Computed values

We ran LDA on Zn$_3$S$_2$Te (No. 156) and found that its energy of formation is -0.66 eV/atom.

When Pb$_2$ZrTiO$_6$ (No. 25) is calculated with PBE, the energy of formation is -2.43 eV/atom.

We ran r2SCAN on In4GaAs2Bi3 (I-4m2) and found that its energy of formation is -0.14 eV/atom.

We ran PBEsol on Cd$_2$Sb$_2$O$_7$ (No. 12) and found that its energy of formation is -1.05 eV/atom.

When Cu$_2$S (No. 224) is calculated with PBEsol, the energy of formation is -0.02 eV/atom. In the lab, Cu2S (phase not stated) shows a formation enthalpy of -18.5 kcal/mol, or -0.267 eV/atom (298 K).

When PbTiO$_3$ (No. 99) is calculated with PBE (remark: doubtful: it relaxed to a cell whose proportions differ from the given one's by over 8%), the energy of formation is -2.35 eV/atom. In the lab, PbTiO3 (P4mm) shows a formation enthalpy of -1145.2 kJ/mol (tetragonal, 298 K).

We ran rev-vdW-DF2 on CdSiSe$_2$ (No. 187) and found that its energy of formation is -0.03 eV/atom.

We ran PBEsol on Ag$_3$In (No. 65) and found that its energy of formation is 0.07 eV/atom.

We ran optB88-vdW on ZrTiS$_2$Se$_2$ (No. 156) and found that its energy of formation is -1.53 eV/atom.

We ran MACE-MPA-0 (machine-learned potential) on CoPd (No. 166) and found that its energy of formation is 0.10 eV/atom.

We ran PBE on ScGaZnO$_4$ (No. 160) and found that its energy of formation is -2.33 eV/atom.

We ran PBEsol on L12 Fe$_3$Pd (No. 221) and found that its energy of formation is 0.10 eV/atom.